First-principles data

| Crystal | System | Functional | Remark | Shortest bond length between an Co atom of the adsorbate and an Ru atom of the surface [Å] |
|---|---|---|---|---|
| CoCp(CO)2 adsorbed on bare Ru(0001) | coverage 0.99 × 10¹⁴ cm⁻², molecular state | rev-vdW-DF2 | at best metastable, as a reacted form is lower in r2SCAN+rVV10 | 2.62 |